| Compound | Case | Theory | Result |
|---|---|---|---|
| second activated complex formed as F⁻ breaks the Zr–O bond of Zr(OH)$_3$-OZr(OH)$_3$ (a cluster mimicking ZrO$_2$) in aqueous solution | 6 further explicit waters, etchant at 1 mol/L, a path on which the metal first binds the new group; at this point: Zr-O breaks | ωB97M-V/SMD//B3LYP-D4 | Zr-O Wiberg bond order (bond to the leaving group) 0.06; intrinsic atomic orbital charge on the central Zr 1.81 e; intrinsic atomic orbital charge on the leaving O -0.85 e |
| second transition state in the aqueous cleavage of the Zr-O bond of Zr(OSiH3)2(OH)-OSiH3 (a cluster model of a silicate of Zr) by H2O2 (keeping its O-O bond) | 3 further explicit waters, etchant at 1 mol/L, a path on which the metal first binds the new group; at this point: 2 H transfers | ωB97M-V/SMD//B3LYP-D4 | Zr-O Wiberg bond order (bond to the leaving group) 0.73; intrinsic atomic orbital charge on the central Zr 1.74 e; intrinsic atomic orbital charge on the leaving O -0.94 e |
| second intermediate in the aqueous cleavage of the Zr-O bond of ZrF3-OSi(OH)3 (a cluster model of a silicate of Zr) by HF | 3 further explicit waters, etchant at 1 mol/L, a path on which the metal first binds the new group; at this point: with the bond whole and a new group other than water on the metal | ωB97M-V/SMD//B3LYP-D4 | Zr-O Wiberg bond order (bond to the leaving group) 0.32; intrinsic atomic orbital charge on the central Zr 1.92 e; intrinsic atomic orbital charge on the leaving O -0.86 e |
| the second intermediate in the aqueous cleavage of the Zr-O bond of Zr(OH)3-OZr(OH)3 (a cluster model of ZrO2) by HF2⁻ | no further explicit waters, etchant at 1 mol/L, a path on which the metal first binds the new group; at this point: with the bond whole and a new group other than water on the metal | ωB97M-V/SMD//B3LYP-D4 | Zr-O Wiberg bond order (bond to the leaving group) 0.89; intrinsic atomic orbital charge on the central Zr 1.82 e; intrinsic atomic orbital charge on the leaving O -0.86 e |
| first transition state encountered when HF and H$_3$O⁺ jointly cleave the Zr-O bond of ZrF$_3$-OZr(OH)$_3$ (a cluster representing ZrO$_2$) in aqueous solution | 3 further explicit waters, etchant at 1 mol/L, its parts already together, a path on which the metal first binds the new group; at this point: Zr-F forms and H transfer | ωB97M-V/SMD//B3LYP-D4 | Zr-O Wiberg bond order (bond to the leaving group) 0.51; intrinsic atomic orbital charge on the central Zr 1.91 e; intrinsic atomic orbital charge on the leaving O -0.81 e; Zr-F Wiberg bond order (forming bond) 0.08 |